Calculated properties

With DFT (LDA), we obtain for AlVO4 (F-43m) (+1% biaxial strain in the (001) plane) (remark: without LO-TO splitting) a highest zone-center phonon of 1045 cm-1.

Calculations on SrInN (P4/nmm) with DFT-r2SCAN (remark: without LO-TO splitting) yield a highest zone-center phonon of 614 cm-1.

Calculations on Sn3N4 (R-3m) with DFT-PBEsol (remark: without LO-TO splitting) yield a highest zone-center phonon of 636 cm-1.

Calculations on V2FePd5 (I4/mmm) with DFT-r2SCAN (remark: doubtful; without LO-TO splitting) yield a highest zone-center phonon of 260 cm-1.

Calculations on C54 TiSi2 (Fddd) with DFT-PBEsol (remark: without LO-TO splitting) yield a highest zone-center phonon of 441 cm-1.

Calculations on CsNbS3 (Amm2) with DFT-r2SCAN (remark: doubtful: it relaxed to a cell whose proportions differ from the given one's by over 8%; without LO-TO splitting) yield a highest zone-center phonon of 489 cm-1.

Calculations on Zn3Cd2In2S8 (F222) (-1.2% biaxial strain in the (001) plane) with DFT-HSE06 (remark: without LO-TO splitting) yield a highest zone-center phonon of 339 cm-1.

With DFT-PBEsol, we obtain for Rb2SBr4 (I4/mmm) (remark: without LO-TO splitting) a highest zone-center phonon of 237 cm-1.

Calculations on TiMoS4 (R3m) (-0.8% uniaxial strain along [1-100]) with r²SCAN+D3(BJ) (remark: without LO-TO splitting) yield a highest zone-center phonon of 457 cm-1.

Calculations on Sc2PSe (P4/mmm) with DFT (LDA) (remark: without LO-TO splitting) yield a highest zone-center phonon of 321 cm-1.

Calculations on ordered In0.2Al0.8Sb (Cm) (on the lattice of GaAl4Sb5) with DFT-r2SCAN (remark: without LO-TO splitting) yield a highest zone-center phonon of 333 cm-1.

Calculations on ordered LaIn0.5Ga0.5 (P4/mmm) with DFT-HSE06 (remark: without LO-TO splitting) yield a highest zone-center phonon of 119 cm-1.